Simulation summary

1. triclinic ordered Cd0.5Hg0.25Mg0.125Zn0.125Te (space group P1): r2SCANh (remark: doubtful: it includes the strain energy of another functional's geometry) mixing energy relative to Cd2HgZnTe4 and Cd2HgMgTe4 in the Cm structure 0.510 meV per atom